Calculated properties

crystal & space group & theory & remark & highest optical phonon frequency at Γ [cm^-1] \\
\hline
CdZn4S5 & I-4m2, no. 119 & LDA & without LO-TO splitting & 342 \\
MgB2TiO6 & R-3, no. 148 & MACE-MPA-0 (machine-learned potential) & without LO-TO splitting & 1171 \\